Calculated properties

- GaN, Ir interstitial, charge 0, spin 1/2, about Cs symmetry, nucleus: Ga with 2 N at 1.85 to 1.88 Å and 1 Ir at 2.21 Å, 2.21 Å from the atom with the most spin: PBEsol on HSE06 geometries (remark: the isotropic part lacks core polarization) A_iso(⁶⁹Ga) -41.3 MHz, dipolar hyperfine coupling T(⁶⁹Ga) (A∥ = A_iso + 2T) 0.46 MHz
- monoclinic Ga2O3, complex of a substitutional Zr impurity at the Ga site and a substitutional Zn impurity at the Ga site, charge +1, spin 1/2, on the Ga site with 4 O at a mean 1.84 Å and the Ga site with 6 O at a mean 2.00 Å, about C1 symmetry, nucleus: Ga with 6 O at 1.92 to 2.06 Å, 2.02 Å from the atom with the most spin: hybrid DFT (HSE06) (remark: the isotropic part lacks core polarization) A_iso(⁶⁹Ga) -48.3 MHz, dipolar hyperfine coupling T(⁶⁹Ga) (A∥ = A_iso + 2T) -0.15 MHz